1. the second transition state in the aqueous oxidation of the Si-H bond of SiH2(CH3)-H (a cluster model of hydrogen-rich SiC or SiCO) by peracetic acid, 3 further explicit waters, etchant at 1 mol/L, multistep oxidation; at this point: H-O forms, Si-H breaks, O-O breaks and H transfer: ωB97M-V/SMD//B3LYP-D4 Si-H Wiberg bond order (bond to the leaving group) 0.66, intrinsic atomic orbital charge on the central Si 0.98 e, intrinsic atomic orbital charge on the leaving H -0.16 e
2. intermediate in the aqueous oxidation of the Si-H bond of SiF3-H by H2O2 with HCl, 3 further explicit waters, etchant at 1 mol/L, its parts already together, multistep oxidation; at this point: adduct: ωB97M-V/SMD//B3LYP-D4 Si-H Wiberg bond order (bond to the leaving group) 0.81, intrinsic atomic orbital charge on the central Si 1.78 e, intrinsic atomic orbital charge on the leaving H -0.24 e, Si-O Wiberg bond order (new bond) 0.49
3. fourth transition state in the aqueous cleavage of the Si-H bond of SiH2(NH2)-H (a cluster model of hydrogen-rich nitride or polysilazane) by F⁻, 3 further explicit waters, etchant at 1 mol/L, associative path; at this point: Si-H breaks: ωB97M-V/SMD//B3LYP-D4 Si-H Wiberg bond order (bond to the leaving group) 0.23, intrinsic atomic orbital charge on the central Si 1.30 e, intrinsic atomic orbital charge on the leaving H -0.47 e